## TiAlN2 (I4_1/amd), diffusion of interstitial S, equilibrium site S in place of an ejected N, saddle of highest energy on the (001) in-plane path, S with 1 nearest N and 1 nearest Al, host N moved off lattice sites
r²SCAN results
minimum S-N distance: 1.66 Å
minimum S-Al distance: 2.14 Å
off-centre distance of sulfur from the closest ideal nitrogen site (vacated): 0.26 Å